cubic tungsten trioxide in #221 ((001) in-plane biaxial strain of +1.6%) was studied in DFT-PBEsol (remark: without LO-TO splitting), where its highest optical phonon frequency at Γ equals 577 1/cm.